DFT results

At the r2SCAN+SOC level, free holes in thallous bromide in Cmcm, #63 shows a thermoelectric power at 600 K and a carrier density of 1e+18 cm⁻³ of 571 μV K⁻¹, a thermoelectric power at 600 K and a carrier density of 1e+19 cm⁻³ of 375 μV K⁻¹, a thermoelectric power at 600 K and a carrier density of 1e+20 cm⁻³ of 195 μV K⁻¹ and a thermoelectric power at 600 K and a carrier density of 1e+21 cm⁻³ of 90 μV K⁻¹. According to r2SCAN+SOC, CB electrons in ScNbCo2Bi2 in Pmn21, #31 (remark: The undoped crystal's own electrons and holes change the coefficient by 10 μV/K or more up to 10¹⁸ per cm³ at 600 K and up to 10¹⁹ at 900 K, and the second set's often at heavier doping and lower temperature too. Those values hang on the gap, and on giving electrons and holes the same relaxation time. HSE06 gives these bands a gap of 1.01 eV) has a thermoelectric power at 600 K and a carrier density of 1e+18 cm⁻³ of -730 μV K⁻¹, a thermoelectric power at 600 K and a carrier density of 1e+19 cm⁻³ of -546 μV K⁻¹, a thermoelectric power at 600 K and a carrier density of 1e+20 cm⁻³ of -349 μV K⁻¹ and a thermoelectric power at 600 K and a carrier density of 1e+21 cm⁻³ of -162 μV K⁻¹. According to HSE06+SOC, electrons in LiLa2HO3 in Immm has a thermoelectric power at 600 K and a carrier density of 1e+18 cm⁻³ of -589 μV K⁻¹, a thermoelectric power at 600 K and a carrier density of 1e+19 cm⁻³ of -391 μV K⁻¹, a thermoelectric power at 600 K and a carrier density of 1e+20 cm⁻³ of -200 μV K⁻¹ and a thermoelectric power at 600 K and a carrier density of 1e+21 cm⁻³ of -47 μV K⁻¹. According to HSE06+SOC, free holes in sodium aluminium hydride in I41/a, #88 has a thermoelectric power at 600 K and a carrier density of 1e+18 cm⁻³ of 818 μV K⁻¹, a thermoelectric power at 600 K and a carrier density of 1e+19 cm⁻³ of 620 μV K⁻¹, a thermoelectric power at 600 K and a carrier density of 1e+20 cm⁻³ of 422 μV K⁻¹ and a thermoelectric power at 600 K and a carrier density of 1e+21 cm⁻³ of 224 μV K⁻¹.